Simulation summary

r2SCAN gives Hf6 In2 N1 [P-3m1] a reflectivity R(λ = 589 nm) of 49.31 %, an index of refraction n for 589 nm light of 3.002, an optical constant k at λ = 589 nm of 2.770, an index of refraction n for 193 nm light of 1.785 and an optical constant k at λ = 193 nm of 1.951. In the lab, Hg1 Te1 (F-43m) shows a refractive index of 3.7. r2SCAN-L predicts that Hg1 Te1 [F-43m] has a reflectivity R(λ = 589 nm) of 38.03 %, an index of refraction n for 589 nm light of 3.014, an optical constant k at λ = 589 nm of 1.829, an index of refraction n for 193 nm light of 1.301 and an optical constant k at λ = 193 nm of 2.080. HSE06+BSE predicts that Ge1 O8 Si1 Zn4 [I-4] has a reflectivity R(λ = 589 nm) of 9.207 % and an index of refraction n for 589 nm light of 1.871. PBEsol gives the Cu_Zn defect (site 2 of 2) in Mg1 O8 Zn7 [I-4m2] (on 1 of 14 sublattice sites) a reflectivity R(λ = 589 nm) of 12.80 %, an index of refraction n for 589 nm light of 2.015, an optical constant k at λ = 589 nm of 0.390, an index of refraction n for 193 nm light of 2.000 and an optical constant k at λ = 193 nm of 0.581. PBEsol gives the v_O^{0} defect (site 3 of 4) in F4 Mg1 O4 V3 [Pm] (24 atoms per supercell) a reflectivity R(λ = 589 nm) of 15.31 %, an index of refraction n for 589 nm light of 1.653, an optical constant k at λ = 589 nm of 0.877, an index of refraction n for 193 nm light of 1.986 and an optical constant k at λ = 193 nm of 0.757. TM predicts that Pd1 Pt2 Sc3 Sn3 [P-62m] has a reflectivity R(λ = 589 nm) of 54.43 %, an index of refraction n for 589 nm light of 3.739, an optical constant k at λ = 589 nm of 3.219, an index of refraction n for 193 nm light of 1.357 and an optical constant k at λ = 193 nm of 2.350. LDA predicts that Al10 In1 Zn1 [C2/m] has a reflectivity R(λ = 589 nm) of 90.71 %, an index of refraction n for 589 nm light of 1.241, an optical constant k at λ = 589 nm of 6.958, an index of refraction n for 193 nm light of 0.121 and an optical constant k at λ = 193 nm of 2.188. PBEsol gives ZrS [I41md] a reflectivity R(λ = 589 nm) of 46.08 %, an index of refraction n for 589 nm light of 3.350, an optical constant k at λ = 589 nm of 2.434, an index of refraction n for 193 nm light of 2.574 and an optical constant k at λ = 193 nm of 2.009. PBEsol predicts that Ag2 S1 Sn1 Te2 [Cmc21] has a reflectivity R(λ = 589 nm) of 28.65 %, an index of refraction n for 589 nm light of 3.011, an optical constant k at λ = 589 nm of 0.890, an index of refraction n for 193 nm light of 1.523 and an optical constant k at λ = 193 nm of 1.929. PBEsol gives Cu1 In2 Pt9 [P4/mmm] a reflectivity R(λ = 589 nm) of 67.79 %, an index of refraction n for 589 nm light of 2.881, an optical constant k at λ = 589 nm of 4.551, an index of refraction n for 193 nm light of 1.770 and an optical constant k at λ = 193 nm of 1.691. OFR2 gives Ga5N3Se3 [Pmm2] a reflectivity R(λ = 589 nm) of 27.25 %, an index of refraction n for 589 nm light of 3.125, an optical constant k at λ = 589 nm of 0.408, an index of refraction n for 193 nm light of 2.111 and an optical constant k at λ = 193 nm of 2.054. PBEsol predicts that Zr4Cu3AuIn4 [P-43m] has a reflectivity R(λ = 589 nm) of 51.60 %, an index of refraction n for 589 nm light of 4.014, an optical constant k at λ = 589 nm of 2.834, an index of refraction n for 193 nm light of 1.348 and an optical constant k at λ = 193 nm of 2.360. HSE06+BSE gives Hf1 O3 Sr1 [P4/mbm] a reflectivity R(λ = 589 nm) of 13.98 % and an index of refraction n for 589 nm light of 2.195. r2SCAN predicts that Ni2 Si6 Ti1 [C2/m] has a reflectivity R(λ = 589 nm) of 48.48 %, an index of refraction n for 589 nm light of 3.818, an optical constant k at λ = 589 nm of 2.535, an index of refraction n for 193 nm light of 1.815 and an optical constant k at λ = 193 nm of 2.682. When Al2 Ca1 O4 (P21/c) is measured, the refractive index is 1.643 (at 589 nm, single value). HSE06+BSE gives Al2 Ca1 O4 [P21/m] a reflectivity R(λ = 589 nm) of 8.731 % and an index of refraction n for 589 nm light of 1.839. r2SCAN predicts that Nb4VRu [Cmmm] has a reflectivity R(λ = 589 nm) of 67.37 %, an index of refraction n for 589 nm light of 3.058, an optical constant k at λ = 589 nm of 4.585, an index of refraction n for 193 nm light of 0.985 and an optical constant k at λ = 193 nm of 2.869. r2SCAN gives Co5 Cu1 [Pm] a reflectivity R(λ = 589 nm) of 67.54 %, an index of refraction n for 589 nm light of 3.135, an optical constant k at λ = 589 nm of 4.641, an index of refraction n for 193 nm light of 1.230 and an optical constant k at λ = 193 nm of 1.603. PBEsol predicts that Pt2BiSbAs2 [P21] has a reflectivity R(λ = 589 nm) of 58.56 %, an optical constant k at λ = 589 nm of 3.552, an index of refraction n for 193 nm light of 1.351 and an optical constant k at λ = 193 nm of 2.329. PBEsol gives In1 Mg1 Pd1 Zr1 [F-43m] a reflectivity R(λ = 589 nm) of 46.81 %, an index of refraction n for 589 nm light of 2.774, an optical constant k at λ = 589 nm of 2.572, an index of refraction n for 193 nm light of 1.245 and an optical constant k at λ = 193 nm of 2.308. PBEsol predicts that a neutral Ag-on-Cu antisite in L12 AgCu3 [Pm-3m] (32-atom cell) has a reflectivity R(λ = 589 nm) of 67.15 %, an index of refraction n for 589 nm light of 1.115, an optical constant k at λ = 589 nm of 3.017, an index of refraction n for 193 nm light of 1.118 and an optical constant k at λ = 193 nm of 1.420. rev-vdW-DF2 gives Se1 Sn4 Te7 Zn4 [Cm] (remark: doubtful: the k-mesh, or the interpolation on it, may be too coarse) a reflectivity R(λ = 589 nm) of 54.57 %, an index of refraction n for 589 nm light of 3.411 and an optical constant k at λ = 589 nm of 3.252. r2SCAN predicts that Ag4 Cu1 Rh4 [Imm2] has a reflectivity R(λ = 589 nm) of 67.94 %, an index of refraction n for 589 nm light of 2.752, an optical constant k at λ = 589 nm of 4.501, an index of refraction n for 193 nm light of 0.874 and an optical constant k at λ = 193 nm of 1.606. r2SCAN predicts that CuCrO4 [Cmcm] has a reflectivity R(λ = 589 nm) of 27.11 %, an index of refraction n for 589 nm light of 2.800, an optical constant k at λ = 589 nm of 0.963, an index of refraction n for 193 nm light of 1.188 and an optical constant k at λ = 193 nm of 1.649. PBEsol predicts that Ca3 Co1 Mn1 O6 [R-3c] has a reflectivity R(λ = 589 nm) of 18.20 %, an index of refraction n for 589 nm light of 2.469, an optical constant k at λ = 589 nm of 0.200, an index of refraction n for 193 nm light of 1.908 and an optical constant k at λ = 193 nm of 1.058.